When NbAg2 (Immm) is calculated with LDA+SOC (remark: doubtful), the ⟨v_F⟩ is 3.253 10⁵ m/s.
We ran DFT (LDA) on YP (Pm-3m) (remark: doubtful) and found that its ⟨v_F⟩ is 3.661 10⁵ m/s.